{"compound": "regular Si-Si bond with added H and NH2 near the interface of nitrided SiO2 on Si(001)", "system": "1.2 Å from interface 1 on the Si side", "method": "r2SCAN meta-GGA", "remark": "one site in one model; one charge is only metastable; a lower structure may be missing; the same calculation in HSE06 missed its lab check", "transition level above valence band of Si (+2/0) [eV]": -0.43, "transition level above valence band of Si (+1/0) [eV]": -0.86}